Simulation summary

Q: What does DFT (PBEsol) give for tetragonal Ca₂Sb (No. 129) (on the lattice of Y2Sb)?
A: The density of states within about 0.2 eV of the Fermi level is 1.137 states/eV per atom, the Drude plasma energy (mean over directions) is 1.914 eV, the Drude plasma energy (in the basal plane) is 1.966 eV, the Drude plasma energy (along c) is 1.803 eV, the resistivity times mean free path, ρλ (mean over directions) is 19.50 10⁻¹⁶ Ω m² and the resistivity times mean free path, ρλ (in the basal plane) is 18.20 10⁻¹⁶ Ω m².

Task: estimate the DFT (PBEsol) result for rhombohedral LaPtNiSi (No. 160).
Answer: density of states within about 0.2 eV of the Fermi level 0.496 states/eV per atom, mean Fermi velocity 5.424 10⁵ m/s, shear modulus (Hill average) 31.42 GPa, Young's modulus (Hill average) 86.42 GPa, elastic constant C11 193.6 GPa and elastic constant C12 91.38 GPa

Q: What does BEEF-vdW give for TiPdCuIn (F-43m)?
A: The density of states within about 0.2 eV of the Fermi level is 0.552 states/eV per atom and the mean Fermi velocity is 3.195 10⁵ m/s.

Q: What does optB86b-vdW give for cubic IrRhZnGa (No. 216)?
A: The density of states within about 0.2 eV of the Fermi level is 0.256 states/eV per atom, the mean Fermi velocity is 8.817 10⁵ m/s, the shear modulus (Hill average) is 93.97 GPa, the Young's modulus (Hill average) is 246.3 GPa, the elastic constant C11 is 318.1 GPa and the elastic constant C12 is 165.8 GPa.

Task: estimate the HSE03 result for Sr3InO (Pm-3m) (+2% biaxial strain in the (001) plane, other dimensions held).
Answer: density of states within about 0.2 eV of the Fermi level 0.728 states/eV per atom, energy relative to the unstrained cell 5.638 meV/atom and mean in-plane stress, positive in tension 1.536 GPa

Task: estimate the TPSS result for orthorhombic ordered Ti₀.₅Hf₀.₅Si (No. 26) (on the lattice of TiNbSi2).
Answer: density of states within about 0.2 eV of the Fermi level 0.244 states/eV per atom

Q: What does WC give for cubic Y₂ZnAl (No. 225)?
A: The density of states within about 0.2 eV of the Fermi level is 0.642 states/eV per atom and the mean Fermi velocity is 3.611 10⁵ m/s.

Q: What does DFT (PBEsol) give for cubic Y₂CuPt (No. 225)?
A: The density of states within about 0.2 eV of the Fermi level is 0.630 states/eV per atom, the mean Fermi velocity is 5.273 10⁵ m/s, the Drude plasma energy (mean over directions) is 5.183 eV and the resistivity times mean free path, ρλ (mean over directions) is 10.86 10⁻¹⁶ Ω m².

Q: What does OFR2 give for trigonal MgAu₂AgAl₂ (No. 164)?
A: The density of states within about 0.2 eV of the Fermi level is 0.227 states/eV per atom.

Task: estimate the rev-vdW-DF2 result for orthorhombic ordered MgNi₂As₀.₅P₁.₅ (No. 38).
Answer: density of states within about 0.2 eV of the Fermi level 0.439 states/eV per atom

Q: What does MS-B86bl give for orthorhombic Rb₂AuBr₃Cl (No. 38)?
A: The density of states within about 0.2 eV of the Fermi level is 0.489 states/eV per atom.

Q: What does r2SCAN+SOC give for Ca2HfZrSb4 (P2/m)?
A: The density of states within about 0.2 eV of the Fermi level is 0.181 states/eV per atom.

Q: What does HSE12+SOC give for NbTiSiGe3 (C2)?
A: The density of states within about 0.2 eV of the Fermi level is 0.229 states/eV per atom.

Task: estimate the r2SCAN-L result for Y4Ge2N (I4/mmm).
Answer: density of states within about 0.2 eV of the Fermi level 0.734 states/eV per atom

Task: estimate the rMS-RPBEl result for orthorhombic Mo₂ZrN (No. 65) (on the lattice of Hf2ZrN).
Answer: density of states within about 0.2 eV of the Fermi level 0.995 states/eV per atom and mean Fermi velocity 2.797 10⁵ m/s

Task: estimate the rSCAN result for Mo2RhAl (Pmmm).
Answer: density of states within about 0.2 eV of the Fermi level 0.544 states/eV per atom and mean Fermi velocity 4.546 10⁵ m/s

Q: What does GFN1-xTB (tight binding) give for tetragonal Ge₂SiC (No. 115) (at 6 GPa)?
A: The density of states within about 0.2 eV of the Fermi level is 0.096 states/eV per atom.

Task: estimate the HSEsol result for monoclinic In₂Sn (No. 12) (remark: doubtful: it relaxed to a cell whose proportions differ from the given one's by over 8%).
Answer: density of states within about 0.2 eV of the Fermi level 0.391 states/eV per atom

Task: estimate the DFT (PBEsol) result for ZrSi2-type HfSi₂.
Answer: density of states within about 0.2 eV of the Fermi level 0.234 states/eV per atom

Task: estimate the r2SCAN+SOC result for TiWGeSi3 (P4mm).
Answer: density of states within about 0.2 eV of the Fermi level 0.309 states/eV per atom

Task: estimate the optB88-vdW result for trigonal ordered PtS₁.₅Te₀.₅ (No. 156) (-1.5% biaxial strain in the (0001) plane).
Answer: density of states within about 0.2 eV of the Fermi level 0.252 states/eV per atom, energy relative to the unstrained cell 4.358 meV/atom and mean in-plane stress, positive in tension -2.283 GPa

Q: What does rev-vdW-DF2 give for hexagonal TaMoRu₃Pt₃ (No. 187)?
A: The density of states within about 0.2 eV of the Fermi level is 0.608 states/eV per atom.

Q: What does r2SCAN+D3(BJ) give for trigonal ZrSn₂Se₄Te₂ (No. 156)?
A: The density of states within about 0.2 eV of the Fermi level is 0.137 states/eV per atom.

Q: What does BEEF-vdW give for orthorhombic Ag₄Al₃ (No. 71) (+2% biaxial strain in the (001) plane, other dimensions held)?
A: The density of states within about 0.2 eV of the Fermi level is 0.297 states/eV per atom, the energy relative to the unstrained cell is 7.423 meV/atom and the mean in-plane stress, positive in tension is 3.298 GPa.

Task: estimate the DFT-LDA result for cubic ordered Al₀.₇₅In₀.₂₅Se (No. 221) (remark: doubtful).
Answer: density of states within about 0.2 eV of the Fermi level 0.497 states/eV per atom

Task: estimate the rVV10 result for tetragonal SrCuZnGa₂ (No. 119) (on the lattice of SrAuZnGa2).
Answer: density of states within about 0.2 eV of the Fermi level 0.496 states/eV per atom

Task: estimate the DFT (PBEsol) result for cubic LaAgZn₂ (No. 216).
Answer: density of states within about 0.2 eV of the Fermi level 0.427 states/eV per atom, mean Fermi velocity 4.918 10⁵ m/s, elastic constant C11 95.63 GPa, elastic constant C12 60.70 GPa, elastic constant C44 -0.69 GPa and Drude plasma energy (mean over directions) 3.679 eV

Q: What does DFT (PBEsol) give for tetragonal ordered In₀.₅Ga₀.₅S (No. 140)?
A: The density of states within about 0.2 eV of the Fermi level is 0.072 states/eV per atom, the shear modulus (Hill average) is 25.48 GPa, the Young's modulus (Hill average) is 62.75 GPa, the elastic constant C11 is 72.91 GPa, the elastic constant C12 is 24.20 GPa and the elastic constant C13 is 12.03 GPa.

Task: estimate the WC result for hexagonal TaCu₂ (No. 194).
Answer: density of states within about 0.2 eV of the Fermi level 0.703 states/eV per atom

Q: What does LAK give for tetragonal NiCuIn₄ (No. 123) (on the lattice of NiAgIn4)?
A: The density of states within about 0.2 eV of the Fermi level is 0.415 states/eV per atom.

Task: estimate the WC result for hexagonal Zr₂Se (No. 194).
Answer: density of states within about 0.2 eV of the Fermi level 0.529 states/eV per atom

Task: estimate the HSE06 hybrid DFT result for ZnZr3 (P63/mmc) (remark: doubtful: the average over energy may be far from the value at the Fermi level itself, and can even change the other way).
Answer: density of states within about 0.2 eV of the Fermi level 1.068 states/eV per atom